Calculated properties

crystal  symmetry  system  functional  remark  result
β-phase Ga₂O₃(2̄01) with an amorphous Al₂O₃ overlayer  -  O vacancy (charge +2; 0.8 Å into the β-Ga2O3 from the interface; nearest its centre are O at 1.9 Å, Ga at 2.2 Å and Ga at 2.3 Å) in a stack  PBEsol on HSE06 geometries  atoms' shifts narrowly missed their lab check; one small model of the interface; the glass has partly ordered; includes a wider rearrangement of the stack  defect-induced chemical shift of the oxygen 1s binding energy (initial state, one atom, lower-valued of 2 environments at 3.2 Å from the defect centre) 0.44 eV; initial-state ΔBE(O 1s) due to the defect (single atom, higher ΔBE of 2 site types 3.2 Å from defect center) 0.51 eV; change in initial-state O 1s binding energy caused by the defect at one atom 3.3 Å from its centre 0.61 eV; change in initial-state Ga 2p binding energy caused by the defect at one atom 3.3 Å from its centre 0.54 eV; change in initial-state Ga 2p binding energy caused by the defect at one atom 3.6 Å from its centre 0.46 eV
bare Ir(111)  -  surface Ir atom (bonded to 9 Ir, and to O of the adsorbate; level with the adsorbate-free surface's top heavy atom) beside intact adsorbed WOCl4, coverage 0.98 per nm²  r2SCAN on r2SCAN+rVV10 geometries  partly dissociated, with a bond stretched by over 18%; at best metastable, as a reacted form is lower  Bader charge on Ir in the ground state 0.13 e; final-state partial charge on Ir from Bader analysis, including the charge of the core hole -0.03 e
nitrided SiO2 on 4H-SiC(11-20)  -  Si atom (bonded to 4 C at 1.88 to 1.94 Å; 3.4 Å from the defect's centre; 3.7 Å into the 4H-SiC from the interface) at interstitial H (charge +1; 3.3 Å into the 4H-SiC from the interface) in a stack  PBEsol ΔSCF on HSE06 geometries  atoms' shifts narrowly missed their lab check; one small model of the interface; the frozen core made Si's shifts 12% too large in test molecules  Si 2p BE shift (reference: mean peak position inside defect-free 4H-SiC) 0.60 eV; Si 2p initial-state shift with respect to the average binding energy in the interior of the 4H-SiC without the defect 0.60 eV; final-state term of ΔBE(Si 2p) vs. avg. BE inside defect-free 4H-SiC 0.00 eV
4H polytype SiC(112̄0), adsorbed O coverage 7.5 nm⁻² on the initially clean surface  -  periodic surface cell, 1.07 nm² in area  rev-vdW-DF2//r2SCAN+rVV10  a rebuilt layer, which a real surface needn't reach; r2SCAN+rVV10 missed its lab check on level shifts  E_vac(modified) − E_vac(unmodified), each relative to the potential deep in the slab 0.47 eV
gaseous B(OiPr)3  -  name: triisopropoxyborane  G0W0@ωB97X-D3(BJ)//ωB97X-D3(BJ)  not checked against measurements  binding energy of occupied level 18 counted down from the HOMO, degenerate levels counted once 22.5 eV; binding energy of occupied level 19 counted down from the HOMO, degenerate levels counted once 24.7 eV; binding energy of occupied level 20 counted down from the HOMO, degenerate levels counted once 30.9 eV; binding energy of occupied level 21 counted down from the HOMO, degenerate levels counted once 32.1 eV
vacancy of O at the head-to-tail 90° domain wall on (011) in polar orthorhombic (Pca21) HfO2  -  a twin that exchanges b and c, by the operation (a,c,b), charge 0, defect at (0.25, 0.75, 0.25) of the non-polar parent's cell, O site 3-fold in one domain and 4-fold in the other, one defect per 74 Å² of wall  HSE06 on r2SCAN+rVV10 geometries  not checked against measurements; the wall slides freely from some places  defect–domain-wall binding energy (positive = attractive) 0.244 eV
amorphous In-Zn oxide (In:Zn = 1:1)  -  O atom (bonded to 3 In and 1 Zn; 3.65 Å from the defect) at an O vacancy holding one H (charge +1; as H on metal; the missing O was bonded to 1 In and 3 Zn; nearest metals Zn at 2.0 Å, In at 2.2 Å, Zn at 2.3 Å, In at 3.0 Å and Zn at 3.1 Å)  HSE06 on r2SCAN geometries  such values missed their lab check; a learned potential made the glass; includes a lasting rearrangement of the glass  nuclear quadrupole coupling constant C_Q of ¹⁷O 2.64 MHz
reaction of Pt(CH₃O)(CH₃)(CO)₂ with CH₃OH to form Pt(CH₃O)₂(CO)₂ and CH₄ in the gas phase  -  -  ωB97M-V//ωB97X-D3(BJ)  -  Eckart transmission coefficient for the highest-energy transition state at 100 °C 8.2; Eckart transmission coefficient for the highest-energy transition state at 200 °C 3; Eckart transmission coefficient for the highest-energy transition state at 300 °C 2; Eckart transmission coefficient for the highest-energy transition state at 400 °C 1.6
reaction Al(CH3CH(CH2)CH3)2(acac)* → Al(CH3CH(CH2)CH3)2* + acac* on Al/Cu-terminated θ-CuAl2(101)  -  acac: acetylacetonate  rev-vdW-DF2  this method puts whole depositions too far uphill  ΔE of reaction with adsorbates at infinite separation 0.07 eV
wurtzite AlN  -  Zn_Al-Vac_N, charge -1, spin 1/2, about Cs symmetry, nucleus: Zn with 3 N at 2.03 to 2.09 Å, part of the defect, 2.86 Å from the atom with the most spin  HSE06  the isotropic part lacks core polarization  principal component of A(⁶⁷Zn) with the smallest absolute value 57.8 MHz; middle ⁶⁷Zn A-tensor principal value (ordered by magnitude) 58.2 MHz; ⁶⁷Zn HFC tensor eigenvalue of greatest magnitude 71.7 MHz
bare Ag(111)  -  ordered monolayer of the thiol C7H8S (R-SH → RS* + ½ H2, R = benzyl), 3.97 molecules per nm², 2 per cell  BEEF-vdW on rev-vdW-DF2 geometries  not checked against measurements; without the metal adatoms that real thiolates bind  per-molecule reaction energy ΔEr (from the uncoated surface and gaseous reactant, ΔEr < 0 favorable) -0.70 eV
α-cristobalite SiO₂(101) with 4.9 Q3 silanols (single Si-OH) per nm²  -  reaction O-Co(iPr-amd)* + H2 → O-CoH* + HiPr-amd (co-reactant's ligand exchange; following O-H* + Co(iPr-amd)2 → O-Co(iPr-amd)* + HiPr-amd; the grafted Co is bonded to one O and one OH of the surface; iPr-amd = N,N'-diisopropylacetamidinato), slab model with a 1.63 nm² lateral cell  transition-state theory on HSE06-D3(BJ)//r2SCAN+rVV10  r2SCAN+rVV10 missed its lab check on barriers; the products lie above the transition state; the reference surface isn't in its lowest form; the reference surface relaxed to a lower form  log10(rate/s⁻¹) per free site from the gas at 1 Torr, 100 °C -3.5; log10(rate/s⁻¹) per free site from the gas at 1 Torr, 200 °C -2.0; log10(rate/s⁻¹) per free site from the gas at 1 Torr, 300 °C -1.0; log10(rate/s⁻¹) per free site from the gas at 1 Torr, 400 °C -0.3
(Li, B)-codoped w-ZnO with Li on 4.17% and B on 4.17% of cation sites  -  zero stress, single Zn₄₄Li₂B₂O₄₈ SQS, homogeneous polarization switching via the nonpolar h-BN-like phase  r2SCAN+rVV10  -  saddle-point volume per cation site 22.08 Å3; (c/a)_TS 1.358; calculated band gap (at the transition state) 1.45 eV
zinc blende GaAs  -  As_Ga-Zn_Ga, charge -1, atom: As with 3 Ga at 2.42 to 2.43 Å and 1 Zn at 2.43 Å, 2.4 Å from the defect  r2SCAN  -  ground-state Bader charge of As -0.67 e; Δq_Bader(As) relative to the pristine bulk 0.00 e
gas-phase ligand exchange between GeH₄ and TiCl₄ to form GeH₃Cl and TiHCl₃  -  -  ωB97M-V//ωB97X-D3(BJ)  not checked against measurements  activation enthalpy at 298 K relative to the separated reactants on the singlet surface 142.0 kJ mol⁻¹
(0001) surface of β-Si₃N₄ covered with NH₂ (6.0 nm⁻²) and NH (6.0 nm⁻²)  -  reaction N-H* + B(NMe2)3 → N-B(NMe2)2* + HNMe2 (first ligand exchange), simulation box cross-sectional area: 1.50 nm2  r2SCAN+rVV10  -  highest occupied level of the slab relative to the vacuum level before the reaction -4.24 eV; lowest unoccupied orbital energy of the unreacted slab on the vacuum scale -0.54 eV; change in the slab's outward dipole per supercell on going from the initial surface to the saddle point -0.25 e Å
Ti3SiC2  P63/mmc  V migration by the vacancy mechanism, on Si's site, paired with a vacancy of Si  r2SCAN  -  net Bader charge of the V atom in the transition state -0.07 e; V magnetic moment at the saddle point 1.90 μ_B; relaxation volume ΔV_rel at the transition state 3.0 Å3; closest V-Ti contact in the saddle-point configuration 2.44 Å; closest V-Si contact in the saddle-point configuration 2.52 Å
splitting of Ni(CO)₂* into Ni(CO)* and CO* on the NiAl(100) surface with aluminum as the outermost layer  -  -  harmonic transition-state theory on optB88-vdW//rev-vdW-DF2  the same calculation in rev-vdW-DF2 missed its lab check on barriers  log10 of the forward rate coefficient in s⁻¹ at 200 °C 6.0; log10 of the forward rate coefficient in s⁻¹ at 300 °C 7.2; log10 of the forward rate coefficient in s⁻¹ at 400 °C 8.0; log10 of the reverse reaction rate per site in s⁻¹ at unit coverages and 300 °C 4.9
sapphire (Al₂O₃)  -  C_Al-Ge_Al, minimum-energy configuration at every charge state  DD-r2SCAN  not checked against measurements  Ω_rel for q = +1 with EF at the valence-band maximum -0.1 Å3; relaxation volume in charge state +1 with the Fermi level at the conduction band minimum 8.0 Å3
(2×1)-reconstructed Si(100) surface with each dimer atom capped by one H  -  O atom (bonded to 2 Si of the surface) of reacted MoOCl4 (split into Cl4Mo (on H) and O (on Si)), coverage = 0.85/nm2  HSE06 ΔSCF on r2SCAN+rVV10 geometries  not checked against measurements; other products may be lower  O 1s core-electron binding energy shift (ΔCEBE) relative to O bound to Mo in an isolated MoOCl₄ molecule -3.25 eV
aluminum and tungsten co-doped o-HfO₂ (Pbcn), dopant contents 6.25% Al and 3.12% W of cation sites  -  no applied stress, one SQS realization with cell contents Hf₂₉Al₂WO₆₄  r2SCAN+rVV10  -  ECN(O) 2.9; mean bond length around O 2.058 Å
beta-Ga₂O₃  C2/m  Mo_Ga defect, gallium site having 6 oxygen neighbours, mean distance 2.00 Å, excess of spin-up over spin-down worth 2 μB at charge +1 and 3 μB at charge 0  HSE06  such energies were too low in their lab check  classical (Franck-Condon) emission energy for radiative electron capture at charge +1 0.06 eV; vertical optical transition energy for electron ionization at q = 0 2.05 eV
pristine Pt(111)  -  O atom (bonded to C, and to Pt of the surface; accepting an H bond from O) of intact adsorbed acetylacetone (enol), coverage = 0.94/nm2  r2SCAN on r2SCAN+rVV10 geometries  -  Bader charge on O in the ground state -1.05 e; final-state partial charge on O from Bader analysis, including the charge of the core hole -0.70 e; Bader electrons gained by the adsorbate upon core-hole creation (overestimates the charge transfer) 0.73
initially clean rutile GeO₂(110) with 2.8 O atoms per nm² each replaced by 2 Br atoms  -  reaction O(surface) + Br2(g) → 2 Br(surface) + 1/2 O2(g), periodic surface cell, 1.07 nm² in area  RPBE//r2SCAN+rVV10  not checked against measurements; sensitive to the slab's thickness  avg. reaction energy, zero to current coverage 1.29 eV
O₃* on Ru(0001) bearing 1.3 pre-adsorbed 1,3-cyclohexadiene (chd) molecules per nm²  -  1.59 nm² cell, chd: 1,3-cyclohexadiene  r2SCAN+rVV10//rev-vdW-DF2  the same calculation in rev-vdW-DF2 missed its lab check on clean surfaces; includes a transfer of charge that depends on the cell, and is probably overstated; an adsorbed state may be short-lived; only a state on top of the layer, and a chemisorbed one may have been missed; it may split as it lands; the search may have missed a lower arrangement of the layer  ΔE_ads (negative for stable adsorption) -0.99 eV
otherwise Cl-saturated Ge(001)(2×1)  -  reaction SiCl4(g) → SiCl3* + Cl* (dissociative adsorption) at the two atoms of one dimer (bare Ge and bare Ge), slab model with a 2.56 nm² lateral cell  RPBE//r2SCAN+rVV10  r2SCAN+rVV10 missed its lab check on barriers  activation energy with respect to the adsorbed reactant 1.06 eV; apparent activation energy (TS relative to the separated reactants) 1.34 eV; reverse barrier 1.17 eV; overall activation energy, largest rise from any state to a later one 1.34 eV
titanium silicide TiSi₂  Cmcm  Pd_Ti defect  RPBE on r2SCAN geometries  not checked against measurements  dissolution energy of Pd with elemental bulk Pd and Ti as reference states 2.37 eV
V_Ga near the interface of pseudomorphic In₀.₅Ga₀.₅As on InP(001)  -  2.3 Å into the In0.5Ga0.5As from interface 1, at a site bonded to 4 As, Fermi level at the VBM of In0.5Ga0.5As, against α-Ga  HISS  one site in one model; the defect moves or rebonds away from this site; not converged with the cell's size; a hybrid's energy for a metal is a doubtful reference; not checked against measurements  defect formation energy in charge state +1 3.13 eV; defect formation energy in charge state 0 3.97 eV; defect formation energy in charge state -1 4.95 eV
CO_ads → C_ads + O_ads on Mo(110) (Cl precoverage = 8.9 nm⁻²)  -  slab area 1.12 × 10⁻¹⁴ cm² per cell  RPBE//rev-vdW-DF2  the barrier may be too high, as the path starts above the reactants' lowest state; any barrier to entering the layer is left out  energy of the activated complex relative to the reactant in the gas phase 1.37 eV
amorphous InGaZnO_x (In/Ga/Zn molar ratio 2/1/3)  -  O atom (bonded to 2 In, 1 Ga and 1 Zn; to 1 In, 1 Ga and 1 Zn without the defect; 3.76 Å from the defect) at interstitial H (charge -1; as a hydroxyl; nearest metals Ga at 2.3 Å, Zn at 2.6 Å, Ga at 2.6 Å, In at 2.8 Å and In at 2.8 Å)  LAK on r2SCAN geometries  such values missed their lab check; a learned potential made the glass; metals trap two of the electrons, and in HSE06 such forms are almost never as stable as charge +1; includes a lasting rearrangement of the glass  nuclear quadrupole coupling constant C_Q of ¹⁷O 1.18 MHz
a single Pb adatom on Rh(111)  -  -  PBEsol  -  closest Rh separation at the diffusion saddle point (lowest-barrier hop) 2.66 Å; elevation above the unadsorbed surface's outermost atom at the activated state of the easiest hop 2.27 Å; Bader charge at the saddle point for the most favorable hop 0.53 e; absolute Hirshfeld spin moment of the adatom at the saddle point of the easiest hop 0.00 μ_B
Ti2CN  I41/amd  Cl trapped at a vacancy of C, Cl next to 6 Ti and 5 N and 7 C, one N atom moved from its own site to a site of C, including the vacancy's formation, Cl taken from Cl2 gas, removed C referred to the pure element  RPBE on rescaled r2SCAN geometries  not checked against measurements  E_sol (no ZPE) 1.96 eV; impurity solution energy after r2SCAN zero-point correction 2.01 eV